Simulation summary

At the HSE06 level, an Al-for-Si substitution (AlSi) (site 1 of 2) in HfSiO4 (hafnium silicate) (P2_1) (1 in 4) shows a calculated widest gap near the Fermi level of 5.374 eV, a calculated gap between filled and empty levels of 0.412 eV, a net spin moment of the cell of 1 μB and a largest spin moment on one atom of 0.246 μB. When undoped HfSiO4 (amorphous) is measured, the band gap is 6.0 eV.